{"compound": "chalcopyrite CuAlTe2", "system": "Be_Al defect, 1 out of 8", "method": "HSE06 hybrid DFT", "calculated largest Eg near the Fermi energy [eV]": 2.202, "calculated E_LUMO − E_HOMO [eV]": 0.000, "measured": "undoped CuAlTe2 (I-42d): band gap = 2.06 eV (approximate)"}
{"compound": "Si6CGe5", "space_group": "Pm, monoclinic", "method": "r2SCAN meta-GGA", "lattice parameter a [angstrom]": 6.559, "b [angstrom]": 3.791, "lattice parameter c [angstrom]": 9.265}
{"compound": "gamma-Ba4Ta2O9", "space_group": "P6_3/m, hexagonal", "method": "HSE06 hybrid DFT", "remark": "doubtful: it includes the strain energy of another functional's geometry", "formation energy from the elements [eV per atom]": -3.06}
{"compound": "Hg2Zn3Te5", "space_group": "R3m", "system": "(11-20) surface, 4.4 Å film", "method": "HSE06 hybrid DFT", "surface energy σ [J/m²]": 0.14}
{"compound": "Zr2CoNiSb2", "space_group": "I-42d, tetragonal", "method": "HSE06 hybrid DFT", "remark": "doubtful: it includes the strain energy of another functional's geometry", "formation energy from the elements [eV per atom]": -0.74}
{"compound": "HfGeO4", "space_group": "C2/c", "system": "Rh substituting for Ge, 1 in 4", "method": "r2SCAN meta-GGA", "lattice parameter a [angstrom]": 7.086, "b [angstrom]": 10.41, "lattice parameter c [angstrom]": 4.966, "mean dopant–neighbour distance over the 4 closest atoms [angstrom]": 1.937, "per-atom volume change ΔV/V0 [%]": 1.080}
{"compound": "Ba2TiSnO6", "space_group": "Fm-3m", "system": "Al substituting for Sn, 1 in 4", "method": "GGA-PBEsol", "remark": "doubtful", "net μ_spin per cell [Bohr magnetons]": 0.313, "maximum site-projected spin moment [Bohr magnetons]": 0.026}
{"compound": "NpCuPO", "space_group": "P4/nmm", "system": "(100) surface, 3.7 Å film", "method": "HSE06 hybrid DFT", "remark": "doubtful: it includes the strain energy of another functional's geometry", "surface energy σ [J/m²]": 1.14}
{"compound": "Ga5P4Sb", "space_group": "Cm", "system": "neutral Sb-on-Ga antisite (site 4 of 5), 30-atom cell, from the pure elements", "method": "HSE06 hybrid DFT", "remark": "doubtful: it includes the strain energy of another functional's geometry", "E_form [eV]": 3.04}
{"compound": "La8Al2Ge", "space_group": "C2/m, monoclinic", "system": "(0 0 1) slab, d_slab = 20.1 Å", "method": "r2SCAN meta-GGA", "E_vac − EF [eV]": 2.71}
{"compound": "Rb2H2Te", "space_group": "C2/c, monoclinic", "system": "(0 1 0) slab, d_slab = 8.9 Å", "method": "DFT-LDA", "electron affinity χ [eV]": 1.70}
{"compound": "BaAuO2", "space_group": "P63/mmc", "system": "(11-20) surface, 10.5 Å film", "method": "MACE-MPA-0 (machine-learned potential)", "surface energy σ [J/m²]": 0.41}
{"compound": "HRhS2", "space_group": "Pmn2_1, orthorhombic", "system": "two-dimensional (2D) nanosheet, number of layers: 1", "method": "DFT-LDA", "remark": "doubtful", "electron effective mass m* [m_0]": 0.16}
{"compound": "Y2Co4GaGe3", "space_group": "C222", "system": "Al substituting for Ge (4-fold site), 1 in 9", "method": "HSE06 hybrid DFT", "remark": "doubtful: the cells may differ in a second way, such as a distortion that only some of them made, so their differences needn't come from the stated change", "substitution energy [eV]": 0.04}
{"compound": "ZnIn3AsSe4", "space_group": "P1", "system": "Ge substituting for In (site 2 of 3), 1 in 12", "method": "r2SCAN meta-GGA", "lattice parameter a [angstrom]": 5.854, "b [angstrom]": 7.157, "lattice parameter c [angstrom]": 7.186, "mean dopant–neighbour distance over the 4 closest atoms [angstrom]": 2.557, "per-atom volume change ΔV/V0 [%]": -0.538}
{"compound": "Ti5Ru4Al", "space_group": "P4/mmm, tetragonal", "method": "GGA-PBEsol", "lowest zone-center optical phonon frequency (negative if imaginary) [cm-1]": 73.28}
{"compound": "CaZrN2", "space_group": "R-3m, rhombohedral", "system": "neutral H_i defect, 28-atom simulation cell, with respect to the elemental phases", "method": "PET-OMAD-S (machine-learned potential)", "E_form [eV]": 0.55}
{"compound": "CdPb3S4", "space_group": "Pm-3m", "method": "SCAN+rVV10", "density of states N(E) averaged over approximately EF ± 0.4 eV [states/eV per atom]": 0.088}
{"compound": "La2Sc2Sb2P", "space_group": "I4/mmm, tetragonal", "system": "(1 0 0) slab, d_slab = 12.0 Å", "method": "r2SCAN+SOC", "E_vac − EF [eV]": 3.20}
{"compound": "PtSi2", "space_group": "Pnnm, orthorhombic", "method": "HSE06 hybrid DFT", "remark": "doubtful: the k-mesh, or the interpolation on it, may be too coarse", "density of states N(E) averaged over approximately EF ± 0.4 eV [states/eV per atom]": 0.243}
{"compound": "TaNb3VN5", "space_group": "P3m1, trigonal", "system": "neutral Vac_N defect (site 4 of 5), calculated in a cell of 40 atoms", "method": "GGA-PBEsol", "density of states N(E) averaged over approximately EF ± 0.4 eV [states/eV per atom]": 0.236}
{"compound": "La2CoGe2", "space_group": "C2/m, monoclinic", "system": "neutral V_La defect (8-fold site), calculated in a cell of 30 atoms", "method": "HSE06 hybrid DFT", "density of states N(E) averaged over approximately EF ± 0.4 eV [states/eV per atom]": 0.564}
{"compound": "CdZn4Se4Te", "space_group": "I-4m2, tetragonal", "method": "PET-OMAD-S (machine-learned potential)", "remark": "without LO-TO splitting", "highest-frequency Γ mode without LO–TO splitting [cm-1]": 227}
{"compound": "Be3Cd12As2Se13", "space_group": "I-4, tetragonal", "system": "large pair separation", "method": "MACE-MPA-0+D3(BJ) (machine-learned potential)", "energy change ΔE on forming the pair from isolated defects [eV]": 0.072}